hexagonal VMoS2Se2 in No. 187, Cl_S center, 25% Cl doping
functional: DFT-r2SCAN
N(E) within ~0.4 eV of EF: 0.187 states/eV per atom
spin polarization around the Fermi energy: -25.79 %
total magnetization of the cell: 0.868 μB
max. atomic spin moment ms: 0.879 μB

CuSb2GaTe5 in P3m1
functional: PBE+D3(BJ)
N(E) within ~0.4 eV of EF: 0.351 states/eV per atom